Crystal	Symmetry	System	Theory	Remark	Isotropic component of the aluminum-27 hyperfine interaction [MHz]	²⁷Al dipolar hyperfine coupling b (A∥ = a_iso + 2b) [MHz]
α-aluminium oxide	-	complex formed by the hydrogen interstitial and an aluminum vacancy, charge -1, spin 1/2, about C1 symmetry, nucleus: Al with 6 O at 1.82 to 1.98 Å, 1.93 Å from the atom with the most spin	PBEsol on HSE06 geometries	the isotropic part lacks core polarization	-16.4	0.71
wurtzite AlN	P63mc	Al on N's site, charge -1, spin 1/2, about Cs symmetry, nucleus: Al with 3 N at 1.87 to 1.91 Å and 1 Al at 2.27 Å, 2.27 Å from the atom with the most spin, mean of 2 alike	PBEsol on HSE06 geometries	the isotropic part lacks core polarization	193	19.9